DFT results

| Compound | System | Functional | Remark | Ru 3d5/2 binding energy (referenced to the Fermi level, calibrated to one measured line) [eV] | Ru 3d5/2 CLS relative to the substrate component [eV] | Initial-state contribution to the Ru 3d5/2 core-level shift relative to the substrate peak [eV] | Ru 3d5/2 final-state shift vs. the substrate line [eV] |
|---|---|---|---|---|---|---|---|
| (0001) face of ruthenium with 25% of its hcp hollows filled by oxygen in a 2×2 superstructure | surface Ru atom (bonded to O and 9 Ru, and to C of the adsorbate; 1.1 Å below the adsorbate-free surface's top heavy atom) beside the adsorbed product of the step Pt(MeCp)Me3 → C9H15Pt* + H* (Pt(MeCp)Me3 dissociates at a C-H bond of the ring's methyl), coverage 0.99 per nm² | r2SCAN ΔSCF on r2SCAN+rVV10 geometries | its lab check passed, but had no case like this; the product may have lower forms | 280.12 | 0.13 | 0.21 | -0.08 |